crystal  case  theory  remark  ZPVE correction to ΔE_rxn (product relative to separated reactants) [eV]
silicon (100)-(2×1) with a single chlorine on each dimer atom  etch step (*Si)2SiCl2 + Cl(g) → (*Si)SiCl3 + *Si• (Cl• breaking the Si-Si back bond; once the site has reacted with 1 Cl2), 1.18 nm^2 surface supercell  r2SCAN+rVV10  includes the strain of a crowded layer; the path was followed in a higher electronic state; without the halogen atom's spin-orbit coupling  0.04